Simulation summary

formula; space group; method; excess of the least direct gap over the band gap by HSE06 with spin-orbit coupling [eV]; narrowing of HSE06's band gap by spin-orbit coupling [eV]
Na1 Sb1 Te2; R-3m; HSE06 with spin-orbit coupling; 0.18; 0.20